DFT (r2SCAN) predicts that dilute-limit Ge incorporation in orthorhombic FeIr<sub>2</sub> (Immm) has a Ge solution enthalpy of -0.14 eV, an enthalpy of solution of Ge at saturation of 0.50 eV and a Ge solute misfit volume ΔV of 0.4 Å^3.